DFT results

[DFT (r2SCAN)] tetragonal Zr3Cu(100) slab (P4/mmm), a half layer of Zr termination above ZrCu: tensile surface stress τ averaged over in-plane directions = 1.3 N/m
[DFT (r2SCAN)] NiIr2F9 (P321), (0001) surface, ending in half a plane of F over Ir, 3 F and Ni: tensile surface stress τ averaged over in-plane directions = 0.5 N/m
[DFT (r2SCAN)] orthorhombic BaNi2Ge(010) slab (Pmmn), Ni termination above BaGe: tensile surface stress τ averaged over in-plane directions = 0.5 N/m
[DFT (r2SCAN)] rhombohedral Cu2NiMn3O8(0001) slab (R-3m), a half layer of Ni termination above Cu: tensile surface stress τ averaged over in-plane directions = -1.0 N/m
[DFT (r2SCAN)] monoclinic ScHf3S6(131) slab (C2/m), ScHf3S6 termination above ScHf3S6: tensile surface stress τ averaged over in-plane directions = 1.0 N/m
[DFT (r2SCAN)] Nd3FeGaSe7 (P63), (11-20) surface, ending in Nd over Nd and Se (remark: 4f levels left out): tensile surface stress τ averaged over in-plane directions = 0.5 N/m
[DFT (r2SCAN)] orthorhombic LaPd(010) slab (Cmcm), La termination above Pd: tensile surface stress τ averaged over in-plane directions = 1.5 N/m
[DFT (r2SCAN)] monoclinic La4Pd10In21(20-1) slab (C2/m), In termination above In and La: tensile surface stress τ averaged over in-plane directions = 0.8 N/m
[DFT (r2SCAN)] Y2Co3Si5 (C2/c), (010) surface, ending in Si over Si and Y2Co2: tensile surface stress τ averaged over in-plane directions = 1.2 N/m
[DFT (r2SCAN)] monoclinic CeErS3(10-1) slab (P21/m), S (out of CeS) termination above S, Er, Ce (out of CeS) and ErS2: tensile surface stress τ averaged over in-plane directions = 0.4 N/m
[r2SCAN+rVV10] hexagonal In2Bi(0001) slab (P63/mmc), a half layer of In termination above InBi: tensile surface stress τ averaged over in-plane directions = 0.6 N/m
[DFT (r2SCAN)] hexagonal TmAuIn(10-10) slab (P-62m), a half layer of TmAuIn termination above In: tensile surface stress τ averaged over in-plane directions = 1.3 N/m
[r2SCAN+rVV10] rhombohedral ordered Mg0.2Cd0.8S(11-20) slab (R3m), MgCd4S5 termination above MgCd4S5: tensile surface stress τ averaged over in-plane directions = 0.1 N/m
[DFT (r2SCAN)] monoclinic Zr6Rh2N(20-1) slab (C2/m), Zr termination above ZrRh: tensile surface stress τ averaged over in-plane directions = 2.3 N/m
[DFT (r2SCAN)] monoclinic Mg8AgZn2(51-1) slab (C2/m), Zn termination above 2 Mg: tensile surface stress τ averaged over in-plane directions = 0.7 N/m
[DFT (r2SCAN)] orthorhombic TaCoP(210) slab (Pnma), P termination above Ta: tensile surface stress τ averaged over in-plane directions = 3.6 N/m